{"formula": "amorphous SiO2 surface bearing 4.1 OH groups per nm²", "case": "bis(cyclopentadienyl)dimethylhafnium adsorbed on a full inhibitor layer of acetic acid (bound by AcOH + OH* → C2H3O2* + H2O; 3.4 per nm²), 1.45 nm² supercell", "xc": "transition-state theory on optB88-vdW//r2SCAN+rVV10", "remark": "not checked against measurements; one patch of a glass that a learned potential made; the slab has a lower form; with estimated vibrations", "Arrhenius activation energy Ea,des for desorption of the intact molecule, T = 250 °C [eV]": 0.91, "log10(k_des/s⁻¹) for molecular desorption at 150 °C": 7.0, "log10(k_des/s⁻¹) for molecular desorption at 250 °C": 9.1, "log10(k_des/s⁻¹) for molecular desorption at 350 °C": 10.4}
{"formula": "amorphous Si3N4 with 4.3×10¹⁴ cm⁻² NH2 and 4.3×10¹⁴ cm⁻² NH", "case": "MoO2Cl2 adsorbed on a full inhibitor layer of pivalic acid (bound by tBuCOOH + NH2* → C5H9O2* + NH3; 3.4 per nm²), less one molecule per cell,, 1.16 nm² supercell", "xc": "transition-state theory on rev-vdW-DF2//r2SCAN+rVV10", "remark": "not checked against measurements; one patch of a glass that a learned potential made; the slab has a lower form; with estimated vibrations", "Arrhenius activation energy Ea,des for desorption of the intact molecule, T = 400 °C [eV]": 0.81, "log10(k_des/s⁻¹) for molecular desorption at 250 °C": 11.1, "log10(k_des/s⁻¹) for molecular desorption at 400 °C": 12.9}
{"formula": "amorphous Al2O3 surface bearing 7.2 OH groups per nm²", "case": "dicarbonyl(methylcyclopentadienyl)(nitrosyl)molybdenum adsorbed on a full inhibitor layer of bis(dimethylamino)dimethylsilane (bound by SiMe2(NMe2)2 + H* → SiC4H12N* + C2H7N; 1.8 per nm²), less one molecule per cell,, 1.11 nm² supercell", "xc": "transition-state theory on rev-vdW-DF2//r2SCAN+rVV10", "remark": "not checked against measurements; one patch of a glass that a learned potential made; the slab has a lower form; with estimated vibrations", "Arrhenius activation energy Ea,des for desorption of the intact molecule, T = 250 °C [eV]": 0.83, "log10(k_des/s⁻¹) for molecular desorption at 150 °C": 9.3, "log10(k_des/s⁻¹) for molecular desorption at 250 °C": 11.2, "log10(k_des/s⁻¹) for molecular desorption at 350 °C": 12.5}
{"formula": "bare W(110)", "case": "isopropoxodimethylaluminium adsorbed on a full inhibitor layer of butanethiol (bound by BuSH → C4H9* + S* + ½ H2; 2.7 per nm²), 1.48 nm² cell", "xc": "transition-state theory on optB88-vdW//r2SCAN+rVV10", "remark": "not checked against measurements; with estimated vibrations", "Arrhenius activation energy Ea,des for desorption of the intact molecule, T = 250 °C [eV]": 0.80, "log10(k_des/s⁻¹) for molecular desorption at 150 °C": 10.3, "log10(k_des/s⁻¹) for molecular desorption at 250 °C": 12.2}